Calculated properties

According to r2SCAN+rVV10, NH3 adsorbed on α-quartz SiO2(10-10) with 7.6 vicinal silanols per nm² (coverage 0.76 per nm², intact) has a substrate deformation energy E_def,sub of 0.34 eV, an adsorbate contribution to the deformation energy of 0.00 eV, an interaction term of the adsorption energy, with adsorbate and surface in their deformed geometries of -1.09 eV, a nonlocal dispersion contribution to the adsorption energy of -0.10 eV, a change in zero-point energy upon adsorption of 0.11 eV and a highest normal-mode wavenumber of the adsorbate in the harmonic approximation of 3594 cm⁻¹. At the r2SCAN meta-GGA level, an In atom (bonded to 5 O; 3.82 Å from the defect) at interstitial H (charge -1; as H on metal; nearest metals Zn at 1.6 Å, Zn at 1.8 Å, In at 2.7 Å, In at 2.7 Å and Zn at 3.2 Å) in amorphous InGaZnO4 (remark: such values missed their lab check, which had only other elements; a learned potential made the glass; usually not the lowest form at this charge; includes a lasting rearrangement of the glass) shows a quadrupole coupling constant C_Q of ¹¹⁵In of 256 MHz and a ηQ of 0.84. According to r2SCAN+rVV10, the reaction O-H* + Ta(NMe2)5 → O-Ta(NMe2)4* + HNMe2 (first ligand exchange) on amorphous HfO2 with 6.7 OH per nm² (1.19 nm² cell) (remark: not checked against measurements; one patch of a glass that a learned potential made) has an E(separated products) − E(separated reactants) of -1.50 eV, a reaction energy for the lowest-energy site found, between separated reactants and separated products of -2.14 eV, a ΔE_rxn from the separated reactants to the adsorbed products, prior to desorption of -1.82 eV and a product desorption energy of 0.32 eV. At the DFT (PBEsol) level, the band of the Sb-H stretch of SbH2 bonded to Si (the higher in wavenumber of 2 such; one mode per cell) at the reacting site after the step SbH3(g) → SbH2* + H* (at the two atoms of one dimer (bare Si and bare Si)) on clean Si(001)-2×1 (2.4 nm² cell) (remark: the product may have lower forms) shows an avg. bond length (stretching bonds) of 1.739 angstrom. According to a collision-limit estimate on ωB97M-V//PBE0-D3(BJ), the gas-phase reaction WOCl4(NCMe) → WOCl4 + MeCN (NCMe: acetonitrile) (remark: not checked against measurements) has a log10 of the upper limit to the high-pressure-limit rate constant (s⁻¹) at 200 °C of 9.8, a log10 of the upper limit to the high-pressure-limit rate constant (s⁻¹) at 300 °C of 11.0 and a log10 of the upper limit to the high-pressure-limit rate constant (s⁻¹) at 400 °C of 11.9. At the r2SCAN+rVV10 level, Cl-covered Mo(110) at a coverage of 1.2 Cl atoms/nm², starting from the clean surface (0.84 nm² surface cell) (remark: from a provisional projection) shows an ICOHP_avg,before of retained Mo–Mo back bonds for surface Mo that ends up bonded to 1 added Cl of -2.27 eV and a mean ICOHP per intact Mo–Mo back bond in the modified surface, surface Mo carrying 1 added Cl of -2.12 eV. According to r2SCAN+rVV10//rev-vdW-DF2, the reaction Ru(PhEt)(chd)* → Ru(cyclo[CH2CHCHCHCHCH])(PhEt)* + H* on Ru(0001) precovered with 3.8 NH per nm² (1.59 nm² cell, PhEt: ethylbenzene, chd: 1,3-cyclohexadiene) (remark: the same calculation in rev-vdW-DF2 missed its lab check on clean surfaces' barriers; any barrier to entering the layer is left out) has a TS energy vs. gas-phase reactant of -0.54 eV. At the rev-vdW-DF2//r2SCAN+rVV10 level, the reaction OH(surface) + 1/2 Cl2(g) → Cl(surface) + 1/2 O2(g) + 1/2 H2(g) on hydroxylated α-Al2O3(0001), with 15.3 bridging OH per nm², after replacing 0.7 OH per nm² by Cl (1.37 nm² cell) (remark: not checked against measurements) shows an integral reaction energy at this coverage, averaged from zero coverage of 1.88 eV.